DFT results

Within rev-vdW-DF2, the band of the O-H stretch of OH bonded to Si (2 modes per cell) at the reacting site before the step O-H* + SiMe3(NC4H8) → O-SiMe2(NC4H8)* + CH4 on amorphous SiO2 with a surface OH density of 4.1 nm⁻² (1.5 nm² cell) (remark: one small patch, and a learned potential made the glass) is found to have a ⟨d⟩ of the stretching bonds of 0.970 Å.